A surface Si atom (bonded to 3 Ge, and to C of the adsorbate; 0.4 Å below the adsorbate-free surface's top heavy atom) beside reacted GaMe3 (split into C2H6Ga (on Ge) and CH3 (on Si)) on uncovered (100) face of Si0.5Ge0.5, reconstructed into asymmetric dimers with primitive (2×2) periodicity (coverage 0.82 × 10¹⁴ cm⁻²) was studied in HSE06 ΔSCF on r2SCAN+rVV10 geometries (remark: its lab check passed, but had no case like this; one random arrangement of the alloy; other products may be lower), where its Si 2p3/2 binding energy (referenced to the vacuum level of the adsorbate-free surface, calibrated to one measured line) equals 104.33 eV and its Si 2p3/2 CLS relative to the substrate component equals 0.11 eV.